Simulation summary

Formula & Symmetry & Case & Theory & Result \\
\hline
Tl$_{3}$Cu$_{3}$Nb$_{2}$S$_{8}$ & C2, no. 5 & - & DD-r2SCANH with spin-orbit coupling & energy by which the lowest direct gap exceeds the band gap with the DD-r2SCANH functional 0.35 eV \\
Tl$_{5}$Mo$_{6}$Te$_{9}$ & Pm, no. 6 & - & r²SCAN & calculated band gap E$_{g}$ 0.00 eV \\
LiBC$_{4}$N$_{4}$ (LiTCB) & P-43m, no. 215 & - & GGA-PBE & formation energy -0.01 eV per atom \\
Co$_{2}$O(PO$_{4}$) & I4$_{1}$/amd, no. 141 & - & r2SCAN+U & largest site-resolved magnetic moment 2.60 Bohr magnetons; magnetisation μ$_{0M}$ 0.00 T; magnitude of the spin polarisation P at the Fermi energy 0.0 %; energy of the lowest non-ferromagnetic order relative to the ferromagnetic state -25 meV per magnetic atom \\
CaLaNiN$_{2}$ & Cmcm, no. 63 & - & r²SCAN & mean atomic volume 17.2 Å³ per atom \\
RbTl$_{2}$I$_{3}$ & I4/mmm, no. 139 & - & HSEsol & calculated smallest valence-to-conduction band separation at the same k-point 3.04 eV; crystal density 5.55 g cm⁻³; ΔE vs. competing phases 5 meV per atom \\
PbNi$_{3}$O$_{6}$ & Cmcm, no. 63 & - & r2SCAN+rVV10 & net spin moment 0.00 μB per atom \\
Ti$_{2}$SiO$_{5}$ & I4$_{1}$/amd, no. 141 & - & HSE06 & HSE06 band gap 2.37 eV \\
epsilon-FeO(OH) & Pmn21 & double counting: following, kelvin: 600 & PBEsol+DMFT at 600 K & magnetic-ion PDOS normalized to the total DOS at the poorer DMFT gap edge (0 when the gap is absent or determined by a wide band) 40 % \\
Nb$_{5}$Fe$_{9}$Be$_{2}$Ga$_{2}$ & P-6m2, no. 187 & - & r²SCAN & largest site-resolved magnetic moment 2.44 Bohr magnetons; magnetisation μ$_{0M}$ 0.24 T; magnitude of the spin polarisation P at the Fermi energy 1 %; energy of the lowest non-ferromagnetic order relative to the ferromagnetic state -31 meV per magnetic atom \\
TlAuF$_{4}$ & P3$_{1}$, no. 144 & - & r²SCAN & net spin moment 0.00 μB per atom \\
Ba2SrWO6 & R-3 & - & HSE06 & calculated smallest valence-to-conduction band separation at the same k-point 4.47 eV \\